Computed values

YMoO3 (Pnma) by r2SCAN+U → constant-volume specific heat (Cv, 298 K) 0.424 J g⁻¹ K⁻¹
BiCuSCl2 (Cmcm, No. 63) by DFT (r2SCAN) → ΔEf -0.7 eV/atom
monoclinic NaSbS2 by DFT (r2SCAN) → Sb–S nearest-neighbor distance 2.45 Å, Na–S nearest-neighbor distance 2.92 Å
LiGaGe-type LiZnSb by DFT (r2SCAN) → position of the strongest infrared absorption band 172 cm^-1, intensity of the strongest IR band 487 km/mol, infrared intensity sum 1292 km/mol, wavenumber of the highest-lying longitudinal polar phonon 266 cm^-1
Ba3AlS4Br (Pnma, No. 62), 300 K by r2SCAN+rVV10 → frequency below which phonons contribute 50% of κL in 100 nm grains 37 cm^-1, frequency below which phonons contribute 90% of κL in 100 nm grains 104 cm^-1
CaZrGeO5 (P-1, No. 2), 600 K by DFT (r2SCAN) → force from third-order IFCs as % of that from second-order IFCs at classical thermal displacements 21, percent of heat-carrying phonon scattering due to four-phonon processes 19, 100 × κC/(κP + κC) 42
KSmHP3O10 (P-1, No. 2) by DFT (r2SCAN) → constant-volume specific heat (Cv, 298 K) 0.563 J g⁻¹ K⁻¹
γ-Ag3SI by DFT (r2SCAN) → max. thickness-shear k² 3.3 %, maximum e31,f of a clamped film 0.44 C/m², max. energy harvesting FoM 1.5 GPa